Computed values

## KCeMgBr₆ (P-31c)
r2SCAN+U results
centroid of the occupied Br 4p PDOS (E_VBM = 0): -2.33 eV

## CsTlTiTe₃ (C2/c)
r2SCAN+rVV10 results
centroid of the occupied Ti 3d PDOS (E_VBM = 0): -2.04 eV
Te 5s orbital occupancy per atom: 1.8
centroid of the occupied Te 5s PDOS (E_VBM = 0): -10.65 eV
Te 5p orbital occupancy per atom: 4.6
centroid of the occupied Te 5p PDOS (E_VBM = 0): -2.06 eV

## Mg₂In₂Te₅ (P-3m1)
r2SCAN+rVV10 results
centroid of the occupied Te 5p PDOS (E_VBM = 0): -2.19 eV

## RbTlFeCl₅ (C2/c)
r2SCAN+U+rVV10 results
centroid of the occupied Fe 3d PDOS (E_VBM = 0): -5.85 eV
Cl 3p orbital occupancy per atom: 5.6
centroid of the occupied Cl 3p PDOS (E_VBM = 0): -1.82 eV

## ZnMnAl₄Se₈ (P-4)
r2SCAN+rVV10 results
centroid of the occupied Se 4p PDOS (E_VBM = 0): -2.28 eV

## CsAgLaBr₅ (C2/c)
r2SCAN+rVV10 results
centroid of the occupied La 4f PDOS (E_VBM = 0): -1.34 eV
Br 4p orbital occupancy per atom: 5.5
centroid of the occupied Br 4p PDOS (E_VBM = 0): -1.77 eV

## C₁₂H₈Br₂S (Pc)
r2SCAN+rVV10 results
centroid of the occupied Br 4p PDOS (E_VBM = 0): -3.57 eV

## Ag₃SbSe₂S₂ (C2)
r2SCAN+rVV10 results
centroid of the occupied Se 4p PDOS (E_VBM = 0): -2.78 eV
S 3p orbital occupancy per atom: 4.7
centroid of the occupied S 3p PDOS (E_VBM = 0): -3.24 eV

## CuIn₂PS₂ (I-4m2)
r²SCAN results
centroid of the occupied P 3p PDOS (E_VBM = 0): -3.40 eV
S 3p orbital occupancy per atom: 4.7
centroid of the occupied S 3p PDOS (E_VBM = 0): -3.96 eV

## BaAgScS₃ (Pnma)
r²SCAN results
centroid of the occupied S 3p PDOS (E_VBM = 0): -2.58 eV

## Al₂BiAs (I-42d)
r2SCAN+rVV10 results
centroid of the occupied As 4s PDOS (E_VBM = 0): -11.28 eV
As 4p orbital occupancy per atom: 3.9
centroid of the occupied As 4p PDOS (E_VBM = 0): -3.21 eV

## Rb₂LiPuI₅ (Cmc2₁)
r2SCAN+U results
centroid of the occupied I 5p PDOS (E_VBM = 0): -4.01 eV